- Au6SrGe [R-3m]: r²SCAN formation energy -0.28 eV/atom
- La4Sb2PSe [P2/m]: r2SCAN+rVV10 formation energy -1.79 eV/atom